DFT results

clean Rh(111) surface, C atom (in CH3Al; bonded to 3 H and Al) of the adsorbed product of the step AlMe2* → AlMe* + Me* (earlier: AlMe3 monomer dissociates at its bond to Me), coverage 1.01 × 10¹⁴ cm⁻² | PBEsol ΔSCF on r2SCAN+rVV10 geometries (remark: not checked against measurements; the product may have lower forms) | ΔBE(C 1s) vs. C bonded to 3 H and Al in AlMe3(g) (adsorbate-free surface work function added) -0.69 eV